tungsten molybdenum tin germanide W3Mo3SnGe (R3, rhombohedral), on the lattice of Nb3Mo3SnGe by DFT-HSE06 → computed band gap 0.00 eV
Mg-Sc-Ir-Pt compound MgScIrPt (F-43m, cubic) by DFT-r2SCAN → density 11.80 g/cm³, mean distance to the nearest neighbour 2.753 Å, lattice constant a 6.358 Å, mean distance from the Pt site to its 8 nearest neighbours 2.753 Å
Ga2NP (R3m, rhombohedral), +2% uniaxial strain along [1-100] by HISS → computed band gap 0.00 eV
Ti2GeC MAX phase (P63/mmc) by DFT-r2SCAN → volume 13.3 Å³/atom